Simulation summary

Within r²SCAN, the (100) surface of Ti<sub>4</sub>VSi<sub>3</sub> (space group I4/mcm) is found to have a surface energy of 2.54 J/m2.

MoMn<sub>2</sub>B<sub>4</sub> (space group Immm) was studied in r²SCAN, where its largest atomic moment equals 2.21 μB, its magnetisation equals 0.83 T, its size of the spin polarisation at Fermi level equals 23 % and its lead of parallel spins over the best other order equals 13 meV per magnetic atom.

Within r²SCAN, Na<sub>3</sub>Au<sub>2</sub>Sn (space group Fmm2) is found to have a magnetic moment of 0.00 μB/atom.

Within r²SCAN0, BaHgHf7O16 (space group R3) is found to have a volume of 12.5 Å³/atom.